First-principles data

Task: estimate the r²SCAN result for La6As2SbBi3 (C2/m, #12) ((010)-plane biaxial strain: +1%).
Answer: d_max from Bi to its first coordination shell 3.365 angstrom and out-of-plane strain normal to (010) -0.700 %